DFT results

- Pd5ZnP (#123), substitutional S on the P site, 1 in every 4 substituted: HSE06 substitution energy 1.10 eV
- SrHOCl (P63mc), Br substituting for Cl, 1 in 8: HSE06 (remark: doubtful: it includes the strain energy of another functional's geometry) substitution energy 0.45 eV
- layered perovskite distrontium ruthenate, substitutional Cl on the O site (next to 1 Ru), 1 in every 20 substituted: MACE-MPA-0 (machine-learned potential) substitution energy 1.50 eV
- α-quartz GeO2 (P3121), Pt substituting for Ge, 1 in 9: PBEsol substitution energy 6.62 eV
- Ga3Al5P8 (#38), substitutional Si on the Ga site (site 2 of 2), 1 in every 6 substituted: PBEsol (remark: doubtful) substitution energy 1.13 eV
- potassium orthostannate (#2), substitutional Sr on the K site (site 4 of 4), 1 in every 16 substituted: PBEsol substitution energy -1.12 eV
- Sr2MgIr4Sb3 (#115), substitutional Sn on the Sb site (5-fold site), 1 in every 12 substituted: PBEsol substitution energy 0.09 eV
- Pd3Se4 (#141), substitutional Te on the Se site, 1 in every 16 substituted: PBEsol substitution energy 0.07 eV
- Cu3Au-type VPt3, substitutional W on the Pt site, 1 in every 24 substituted: r²SCAN substitution energy 0.75 eV
- Ga3AlSb4 (#115), substitutional Cd on the Ga site (site 1 of 2), 1 in every 12 substituted: MS1 (remark: doubtful: it includes the strain energy of another functional's geometry) substitution energy 0.63 eV
- Cd2Hg3ZnS6 (#156), substitutional Cl on the S site (site 5 of 6), 1 in every 24 substituted: LDA (remark: doubtful: it includes the strain energy of another functional's geometry) substitution energy 0.14 eV
- beta-lutetium pyrosilicate, substitutional Re on the Si site, 1 in every 6 substituted: r²SCAN (remark: doubtful: two programs disagree under PBEsol) substitution energy 7.43 eV
- AlB4N3P2 (#44), substitutional Ge on the P site, 1 in every 10 substituted: HSE06 (remark: doubtful: it includes the strain energy of another functional's geometry) substitution energy 3.87 eV
- Mg3Cd2HgS6 (#156), substitutional Li on the Hg site, 1 in every 4 substituted: r²SCAN substitution energy -1.03 eV
- ScTiNi (Pnma), Ta substituting for Sc, 1 in 8: PET-MAD-S 1.6 (machine-learned potential) substitution energy 0.78 eV
- Ti5CuSb3 (#193), substitutional Ge on the Sb site, 1 in every 12 substituted: PBEsol substitution energy -0.19 eV